Calculated properties

Task: estimate the optB88-vdW//rev-vdW-DF2 result for the reaction Ru(dmbd)(CO)3* → Ru(CH3C(CH2)C(CH2)CH2)(CO)3* + H* on Ru(10-15) precovered with 11.8 H per nm² (1.69 nm² cell, dmbd: 2,3-dimethylbutadiene) (remark: the same calculation in rev-vdW-DF2 missed its lab check on clean surfaces' barriers).
Answer: apparent activation energy relative to the gas-phase reactant -0.75 eV

Q: What does r2SCAN+rVV10//rev-vdW-DF2 give for the reaction MoH2(EtCp)2* → MoH2(cyclo[C(CHCH3)CHCHCHCH])(EtCp)* + H* on Mo(110) precovered with 9.1 O per nm² (periodic surface cell of 1.75 square nanometres) (remark: the same calculation in rev-vdW-DF2 missed its lab check on clean surfaces' barriers)?
A: The apparent activation energy relative to the gas-phase reactant is -3.60 eV and the transition-state energy relative to that on the clean surface, both referenced to the gas phase is 1.32 eV.

Q: What does RPBE//rev-vdW-DF2 give for NH3* → NH2* + H* on Ir(211) precovered with 1.8 CH2CHCH2/nm² (periodic surface cell of 1.09 square nanometres) (remark: any barrier to entering the layer is left out)?
A: The apparent activation energy relative to the gas-phase reactant is 0.39 eV.

Q: What does rev-vdW-DF2 give for the N2H4* → 2 NH2* reaction on the (211) facet of Rh carrying 1.7 EtCp ligands per nm² (periodic surface cell of 1.78 square nanometres) (remark: this method missed its lab check on clean surfaces' barriers; any barrier to entering the layer is left out)?
A: The apparent activation energy relative to the gas-phase reactant is -1.17 eV.

Q: What does r2SCAN+rVV10//rev-vdW-DF2 give for H transfer from adsorbed Si3H8 to the surface, leaving adsorbed SiH3SiHSiH3, on Si-terminated C54-TiSi2(111) already bearing 10.3 CH3 per square nanometer (periodic surface cell of 1.36 square nanometres) (remark: the same calculation in rev-vdW-DF2 missed its lab check on clean surfaces' barriers; the layer has a lower arrangement that the search missed; the surface itself rearranges; the layer rearranges into a lower form than its reference; may include a further rebuilding of the surface; the barrier may be too low, as DFT didn't follow the whole path)?
A: The apparent activation energy relative to the gas-phase reactant is 1.25 eV.